- borophosphosilicate glass with three B and two P to 14 Si (modelled as Si28B6P4O75), reaction B-O + H2 → B-H + H-O of one molecule with one B-O bond, at one 1.35 Å bond picked for a low transition state, with the attacked B bonded to 3 O, and the leaving O to 1 B and 1 Si at an angle of 134° to the bond, in the product: r2SCAN+rVV10 (remark: the glass is a bond-switching model; the attacked bond doesn't fully break) Bader charge of the attacked B 2.28 e, Bader charge of the leaving O -1.54 e, Bader charge of the molecule's attacking H -0.65 e, Bader charge of the transferred H 0.69 e